DFT results

ordered Mg<sub>0.25</sub>Cd<sub>0.75</sub>S in P-43m was studied in r²SCAN+rVV10, where its electrons per atom (filled shells, Cd 4d) equals 10, its band centre from the valence band top (filled shells, Cd 4d) equals -7.34 eV, its electrons per atom (filled shells, S 3p) equals 5.3 and its band centre from the valence band top (filled shells, S 3p) equals -1.83 eV.

Within r²SCAN, CGaMnY<sub>2</sub> in P4/mmm is found to have an electrons per atom (filled shells, Ga 4p) of 2.5, a band centre from the Fermi level (filled shells, Ga 4p) of -1.68 eV, an electrons per atom (filled shells, C 2p) of 3.5 and a band centre from the Fermi level (filled shells, C 2p) of -2.84 eV.

SbSc<sub>4</sub>Te<sub>4</sub> in C2/m was studied in r²SCAN+rVV10, where its electrons per atom (filled shells, Te 5s) equals 1.8, its band centre from the Fermi level (filled shells, Te 5s) equals -11.90 eV, its electrons per atom (filled shells, Te 5p) equals 4.6 and its band centre from the Fermi level (filled shells, Te 5p) equals -3.49 eV.

C8H12S2 in Cmce was studied in r²SCAN+rVV10, where its electrons per atom (filled shells, C 2p) equals 3.2, its electrons per atom (filled shells, H 1s) equals 0.7, its band centre from the valence band top (filled shells, H 1s) equals -5.94 eV, its electrons per atom (filled shells, S 3p) equals 4.2 and its band centre from the valence band top (filled shells, S 3p) equals -2.71 eV.